First-principles data

rev-vdW-DF2 predicts that the reaction Cu(acac)2* → Cu(acac)* + acac* on the Al-terminated θ-CuAl2(001) surface predosed with 2.7 C2H5 per nm² (1.83 nm² cell, acac: acetylacetonate) (remark: this method missed its lab check on clean surfaces' barriers; the surface itself rearranges; it may split as it lands; the saddle has no imaginary mode on a rigid slab; an earlier saddle may be higher) has an intrinsic activation energy of the surface step, from the adsorbed reactant of 0.51 eV.

rev-vdW-DF2 gives CH3CH(CH3)OH* dissociating to CH3C(CH3)OH* + H* on Ir(111) at 2.5 Me-amd/nm² (1.61 nm² cell, Me-amd: N,N'-dimethylacetamidinate) (remark: this method missed its lab check on clean surfaces' barriers) an intrinsic activation energy of the surface step, from the adsorbed reactant of 0.99 eV.